First-principles data

Cd2TlRbK2Si2S8 (P222) was studied in SevenNet-l3i5+D3(BJ) (machine-learned potential), where its formation energy equals -1.0 eV per atom.
Within vdW-DF3-opt1, Ga3Rh2La3 (P-62m) is found to have a formation energy of -0.7 eV per atom.
Zr3Mg (R-3m) was studied in DFT-r2SCAN, where its formation energy equals 0.1 eV per atom.
Within TM, Y6LaSbO12 (R-3) (remark: doubtful: it includes the strain energy of another functional's geometry) is found to have a formation energy of -3.3 eV per atom.
Within SOGGA, Ba2UMnO6 (Fm-3m) is found to have a formation energy of -2.8 eV per atom.
InLuO3 (Pnma) was studied in MACE-MPA-0+D3(BJ) (machine-learned potential), where its formation energy equals -2.8 eV per atom.
Within PET-OMat-S+D3(BJ) (machine-learned potential), a 2D form of AlInS3 (Cmc21) (1-layer slab) is found to have a formation energy of -0.9 eV per atom.
Co3Cu5 (R-3m) was studied in DFT-r2SCAN, where its formation energy equals 0.1 eV per atom.